At the mBEEF level, the neutral point defect V_Fe in AuFe2Hf5 [I4/mcm, tetragonal] (32-atom cell, from the pure elements) (remark: doubtful: it includes the strain energy of another functional's geometry) shows a formation energy of 1.5 eV.

At the TM level, the neutral point defect Co_Si in Co2CaSiP [I4mm, tetragonal] (25-atom cell, from the pure elements) (remark: doubtful: it includes the strain energy of another functional's geometry) shows a formation energy of 2.6 eV.

According to r²SCAN+D4, the neutral point defect Cd_i in Cd3Mg3STe5 [P3m1, trigonal] (48-atom cell, from the pure elements) has a formation energy of 1.6 eV.

At the DFT-PBEsol level, the neutral point defect V_Si (site 2 of 3) in Ir3MnLa2Si4 [P-4m2, tetragonal] (30-atom cell, from the pure elements) shows a formation energy of 2.6 eV.